Calculated properties

BN (boron nitride) [F-43m, cubic], Fe_{B} defect, in its lowest form at each charge by DFT-r2SCAN (remark: not checked against measurements) -> Ω_rel for q = +1 with EF at the valence-band maximum 7.7 Å^3, V_rel (q = +1, EF = CBM) 8.2 Å^3, sensitivity of the defect formation energy to biaxial tensile strain in the (001) plane, charge state +1, electron chemical potential at the VBM -295 meV/%, strain derivative of the defect formation energy under uniaxial tension along [110], charge state +1, Fermi level at the VBM -148 meV/%
non-crystalline Si3N4 with 4.3 surface NH2 and 4.3 surface NH per square nanometer, reaction [C2H3O2]* + WF6 → F* + [C2H3O2]WF5 at a full inhibitor layer of acetic acid (bound by AcOH + NH2* → C2H3O2* + NH3; 4.3 per nm²), less one molecule per cell,, 1.16 nm² cell, gas at 10 Pa by transition-state theory on HSE06-D3(BJ)//r²SCAN+rVV10 (remark: not checked against measurements; a higher saddle may lie on the way; an unconfirmed saddle; its edge-sharing tetrahedra may be unusually reactive; one patch of a glass that a learned potential made; the by-product is still bonded; the slab has a lower form; with estimated vibrations) -> log10 of the net rate per site in s⁻¹ at 250 °C, ignoring competing reactions -10.6, log10 of the net rate per site in s⁻¹ at 400 °C, ignoring competing reactions -8.3, log10 of the net rate per site in s⁻¹ at 550 °C, ignoring competing reactions -6.8
bare m-WO3(001) surface, etch step CH3F(g) → CH3 (on 1 O) + F (on 1 W) (CH3F breaking its C-F bond), 1.08 nm² cell by transition-state theory on rev-vdW-DF2//r²SCAN+rVV10 (remark: not checked against measurements) -> log10 of the rate in s⁻¹ at which a free site reacts over the barrier with the gas at 1 Torr, 25 °C -17.5, log10 of the rate in s⁻¹ at which a free site reacts over the barrier with the gas at 1 Torr, 250 °C -9.6, log10 of the rate in s⁻¹ at which a free site reacts over the barrier with the gas at 1 Torr, 600 °C -5.1, log10 of the rate coefficient in s⁻¹ for crossing the activation barrier from the adsorbed state, 25 °C -16.0, log10 of the rate coefficient in s⁻¹ for crossing the activation barrier from the adsorbed state, 250 °C -4.2, log10 of the rate coefficient in s⁻¹ for crossing the activation barrier from the adsorbed state, 600 °C 2.2
gas-phase reaction YI3 + H2O → YI2(OH) + HI by transition-state theory on ωB97M-V//PBE0-D3(BJ) (remark: not checked against measurements; the saddle lies below the separated products; the reactants first form a complex; the barrier from the reactants' complex may be much higher) -> log10 of the pseudo-first-order rate constant in s⁻¹ at 100 Pa of co-reactant and 200 °C 5.3, log10 of the pseudo-first-order rate constant in s⁻¹ at 100 Pa of co-reactant and 300 °C 5.6, log10 of the pseudo-first-order rate constant in s⁻¹ at 100 Pa of co-reactant and 400 °C 5.6
amorphous SiBCN with 8 at.% H (Si28B24N54C8H10 model), reaction Si-C + H2 → Si-H + H-C of one molecule with one Si-C bond, lowest found in a search over such bonds by r²SCAN on r²SCAN+rVV10 geometries (remark: the same calculation in r2SCAN+rVV10 missed its lab check on reaction energies; the glass is a bond-switching model; this glass's gap and easiest reactions may be those of defects; the attacked bond doesn't fully break) -> ΔrE relative to the infinitely separated molecule and glass, negative if exoergic -1.93 eV
(110) surface of NiAl with 1.1 terrace Br per nm², etch step *NiBr + *Br → NiBr2(g) (the Ni is an adatom, and takes Br from the terrace), 0.92 nm² cell by RPBE//r²SCAN+rVV10 (remark: not checked against measurements; the open-shell product is less sure) -> highest overall barrier between any state and a later state, with the desorption step counted 1.78 eV
reaction CuO(dmap)* → Cu(dmap)* + O* on Cu(111), dmap: 1-dimethylamino-2-propoxide by r²SCAN+rVV10//rev-vdW-DF2 (remark: this method puts whole depositions too far uphill) -> reaction energy at infinite separation of the adsorbed species 0.22 eV
bare monoclinic HfO2(-111), C atom (bonded to 3 H and N; C-N 1.49 Å) of intact adsorbed SiMe3(NMe2), coverage 0.76 per nm² by r²SCAN on r²SCAN+rVV10 geometries -> initial-state Bader charge of C (no core hole) 0.24 e, Q_Bader of C (final state, incl. core-hole charge) -0.81 e, Bader electron gain ΔN of the adsorbate in response to core ionization (overestimates the transferred charge) 0.11
Co(iPr-amd) adsorbed on Si-terminated CoSi2(111), iPr-amd: N,N'-diisopropylacetamidinate by rev-vdW-DF2 -> net charge of the adsorbed species by Bader analysis -0.72 e, adsorption-induced work function shift Δφ for a surface area of 1.49 nm² per adsorbate -1.13 eV, maximum harmonic vibrational wavenumber of the adsorbate 3146 cm⁻¹
gaseous SiHBr⁺, doublet, cation of: bromosilylene by ωB97X-D3(BJ) -> vibrational zero-point energy 0.205 eV
amorphous In-Ga-Zn oxide (In:Ga:Zn = 4:1:1), Ga atom (bonded to 6 O at 1.88 to 2.30 Å), defect-free, quenched sample 4 by r²SCAN with semicore states (remark: such values missed their lab check; a learned potential made the glass) -> ⁷¹Ga C_Q -23.7 MHz
the gas-phase reaction H2O + cyclo[CH2SiH2CH2SiH2] → CH3SiH2CH2SiH2OH, second reactant: a molecular model of a carbosilane ring of two Si; surface modeled: a low-k organosilicate by transition-state theory with Eckart tunneling on ωB97M-V//ωB97X-D3(BJ) (remark: not checked against measurements) -> common logarithm of the high-pressure limiting rate coefficient in cm³ molecule⁻¹ s⁻¹ at 100 °C -31.4, common logarithm of the high-pressure limiting rate coefficient in cm³ molecule⁻¹ s⁻¹ at 200 °C -27.5, common logarithm of the high-pressure limiting rate coefficient in cm³ molecule⁻¹ s⁻¹ at 300 °C -25.0, common logarithm of the high-pressure limiting rate coefficient in cm³ molecule⁻¹ s⁻¹ at 400 °C -23.2